When WTeSe on GaSe is calculated with r2SCAN+rVV10 with HSE06 band edges, the conduction band offset ΔE_c (positive if lower in GaSe) is -0.567 eV.

When the (100) surface of BaSiS3 (P21/c) is calculated with r2SCAN+rVV10, the surface energy σ is 0.4 J/m².

When a Zr3Ba gate on a-Al2O3 is calculated with r2SCAN with HSE06 band edges (remark: a learned potential made the glass; doubtful), the Φ_Bp is 5.06 eV.

When I4/mmm Mn2Au(001) on F-43m TbNiSb(100) is calculated with r2SCAN+rVV10, the minimum interfacial distance is 2.64 Å and the interface dipole Δ is 1.03 eV.

When Cd0.5625Zn0.4375Se/Zn0.125Cd0.0625Mg0.8125S0.875Se0.125, (001) orientation, at the in-plane lattice constant of InP is calculated with HSE06+SOC, the conduction band offset ΔE_c (positive if lower in Cd0.5625Zn0.4375Se) is 1.00 eV, the valence band offset ΔE_v (positive if lower in Zn0.125Cd0.0625Mg0.8125S0.875Se0.125) is 0.933 eV, the computed band gap of Cd0.5625Zn0.4375Se is 1.68 eV and the computed band gap of Zn0.125Cd0.0625Mg0.8125S0.875Se0.125 is 3.62 eV.

When Ga0.8125In0.1875As/In0.125Al0.8125Ga0.0625As0.8125P0.1875, (001) orientation, at the in-plane lattice constant of Al0.6875Ga0.3125As is calculated with HSE06+SOC, the conduction band offset ΔE_c (positive if lower in Ga0.8125In0.1875As) is 0.353 eV, the valence band offset ΔE_v (positive if lower in In0.125Al0.8125Ga0.0625As0.8125P0.1875) is 0.570 eV, the computed band gap of Ga0.8125In0.1875As is 1.03 eV and the computed band gap of In0.125Al0.8125Ga0.0625As0.8125P0.1875 is 1.95 eV.

We ran r2SCAN with HSE06 band edges on the In–InAs(001) interface (remark: this method failed a lab check: a barrier's change between two contacts on one III–V crystal; this method failed a lab check: a barrier's change between two nitrides or other such compounds on Si or Ge) and found that its Φ_Bn is -0.283 eV and its Φ_Bp is 0.532 eV.

We ran r2SCAN+rVV10 on Al(100) [Fm-3m] on a LaN(100) [Fm-3m] substrate (remark: this method failed a lab check: work of separation) and found that its work per unit area to separate the interface into two free surfaces is 1.53 J/m².

We ran r2SCAN+rVV10 with HSE06 band edges on Fm-3m Ar(110) on Pca21 ZrO2(100), fit 4 and found that its valence band offset ΔE_v (positive if lower in ZrO2) is -2.68 eV and its conduction band offset ΔE_c (positive if lower in ZrO2) is 2.23 eV.

When Fm-3m NiSi2(111) on P3221 CaIr2P2(0001) is calculated with r2SCAN+rVV10, the minimum interfacial distance is 2.20 Å and the interface dipole Δ is 0.472 eV.

When a W(110) [Im-3m] contact on HfSiO4(101) [I41/amd] is calculated with r2SCAN+rVV10 with HSE06 band edges (remark: this method failed a lab check: a barrier's change between two metals on one substrate), the Φ_Bn is 3.01 eV and the Φ_Bp is 4.28 eV.

We ran r2SCAN with hybrid band edges on a-Al0.6Zr0.4O1.7 on top of GaN (remark: a learned potential made the glass) and found that its valence band offset ΔE_v (positive if lower in Al0.6Zr0.4O1.7) is 1.24 eV.

When an InOBr/HfNI van der Waals heterostructure is calculated with r2SCAN+rVV10 with HSE06 band edges, the conduction band offset ΔE_c (positive if lower in HfNI) is -0.450 eV.

When Ni2B(110) [I4/mcm] on an AgGaTe2(110) [I-42d] substrate is calculated with r2SCAN+rVV10, the minimum interfacial distance is 2.27 Å and the interface dipole Δ is 0.115 eV.

When YCuO2(11-22) [P63/mmc] on a Zn2SnO4(001) [Imma] [spinel (100)] substrate is calculated with r2SCAN+rVV10, the minimum interfacial distance is 2.10 Å.

When C2 Ni5Ge3(100) on Pm-3m CsBr(110) is calculated with r2SCAN+rVV10, the minimum interfacial distance is 2.43 Å and the interface dipole Δ is 1.80 eV.

When PbZrO3/Y0.5La0.5ScO3, (001) orientation, at the in-plane lattice constant of LaScO3 is calculated with a dielectric-dependent hybrid+SOC (remark: this method failed a lab check: barrier for electrons), the conduction band offset ΔE_c (positive if lower in PbZrO3) is 1.96 eV.

We ran r2SCAN+rVV10 on orthorhombic AlEr2Si3 (No. 62) (partner: Mg(0001), face: (0 1 0)) and found that its work of adhesion to Mg(0001) (r2SCAN+rVV10) is 1.65 J/m².

We ran r2SCAN+rVV10 on NiF2(110) [P42/mnm] on a CuInO2(01-12) [R-3m] substrate and found that its work per unit area to separate the interface into two free surfaces is 0.734 J/m², its minimum interfacial distance is 2.14 Å and its interface dipole Δ is 1.08 eV.

When Ba3La4O9 (R3) is calculated with r²SCAN, the theoretical density is 5.83 g/cm3, the energy above the convex hull of competing phases is 55 meV atom⁻¹ and the cohesive energy is 6.26 eV per atom.

When R-3c InBO3(10-11) on R-3c Al2O3(01-12) is calculated with r2SCAN+rVV10, the work per unit area to separate the interface into two free surfaces is 1.50 J/m², the minimum interfacial distance is 1.91 Å and the interface dipole Δ is -0.161 eV.

We ran r2SCAN+rVV10 with HSE06 band edges on the SrS(100) [Fm-3m]/BaSnO3(100) [Pm-3m] heterojunction and found that its valence band offset ΔE_v (positive if lower in BaSnO3) is 1.89 eV and its conduction band offset ΔE_c (positive if lower in BaSnO3) is 2.72 eV.

We ran r2SCAN+rVV10 on TiSe2(0001) [P-3m1] on a CuAl2(110) [I4/mcm] substrate and found that its work per unit area to separate the interface into two free surfaces is 0.787 J/m², its minimum interfacial distance is 2.44 Å and its interfacial contact potential is 1.03 eV.

When Fm-3m PbS(100) on Fm-3m AgBr(100), fit 2 is calculated with r2SCAN+rVV10, the work per unit area to separate the interface into two free surfaces is 0.530 J/m², the minimum interfacial distance is 2.62 Å and the interface dipole Δ is -1.06 eV.